Calculated properties

When LuFeSi in Cmcm, #63 is calculated with DFT-HSE06 (remark: doubtful: it relaxed to a cell whose proportions differ from the given one's by over 8%), the mean atomic volume is 18 Å³ per atom.
When Hg3S2Se in P6_3mc, #186 (under 2 GPa pressure) is calculated with TM, the mean atomic volume is 26 Å³ per atom.
We ran DFT (LDA) on Co3Si in Fm-3m, #225 and found that its mean atomic volume is 10 Å³ per atom.
We ran DFT-r2SCAN on SrLaPSe in R3m, #160 and found that its me* is 0.39 mₑ.
When CaNiO3 in Pm-3m, #221 is calculated with PBEsol+DMFT, the calculated E_gap is 0.0 eV.
When Co2P2O7 in C2/m (spins up-up-down) is calculated with DFT-PBEsol, the mean nearest-neighbour distance is 1.622 Å.
We ran DFT-r2SCAN on BaSrZrTaO6 in P4_2/mmc, #131 and found that its formation energy per atom is -3.4 eV/atom.
We ran PBEsol+SOC on Ag2Cr3TaS8 in R-3m, #166 (uud spin arrangement) and found that its largest on-site spin moment is 2.724 μ_B, its magnitude of the largest atomic orbital magnetic moment is 0.031 μ_B and its ΔE relative to the FM-initialised state is 23.94 meV per Cr atom.
We ran DFT-PBEsol on Pd5Zn in C2/m, #12 and found that its average DOS within approximately ±0.2 eV of the Fermi level is 1.294 states/eV per atom.
We ran DFT-r2SCAN on Nb5Cr in Cmmm, #65 ((001) biaxial strain, ε = -1%) and found that its calculated E_gap is 0.0 eV.
We ran r²SCAN+D3(BJ) on 1T-platinum disulphide (sheared by +4.5% between the [11-20] and [0001] axes) (remark: doubtful) and found that its hole effective mass mh* harmonically averaged over directions is 0.479 mₑ.
When a freestanding sheet of InGa2TeSe2 (uniaxially strained in-plane by +3%, normal to a shortest lattice vector, remaining dimensions unchanged) is calculated with DFT-PBEsol (remark: doubtful), the valence band maximum below the vacuum level is 5.2 eV.